Calculated properties

compound & symmetry & case & theory & remark & effective activation energy of Hf vacancy diffusion along the c axis at 300 °C (formation + migration) [eV] & Q$_{eff}$ ∥ c (300 °C, Si antisite-vacancy pair, formation + migration) [eV] & effective diffusion activation energy parallel to c at 300 °C, divacancy mechanism, including formation and migration terms [eV] & Q$_{eff}$ (Hf interstitial, ∥ c, 300 °C), formation plus migration [eV] \\
\hline
HfSi & Pnma & 0.2 at.% excess Hf & PBEsol + dilute-defect thermodynamics & the same calculation in r2SCAN missed its lab check on diffusion in compounds; a lower path may exist & 8.46 & 14.47 & 6.17 & 7.33 \\